{"compound": "p(2×2)-O/Ir(111) (0.25 ML, fcc hollow)", "system": "surface Ir atom (bonded to H and 9 Ir; 1.2 Å below the adsorbate-free surface's top heavy atom) beside the adsorbed product of the step Pt(MeCp)Me3 → C9H15Pt* + H* (Pt(MeCp)Me3 dissociates at a C-H bond of the ring's methyl), coverage 0.98 × 10¹⁴ cm⁻²", "method": "RPBE ΔSCF on r2SCAN+rVV10 geometries", "remark": "its lab check passed, but had no case like this; the product may have lower forms", "Ir 4f7/2 BE (vs. E_F, one-point calibration to experiment) [eV]": 60.44, "iridium 4f7/2 core-electron binding energy shift (ΔCEBE) from the same level in the substrate [eV]": -0.37}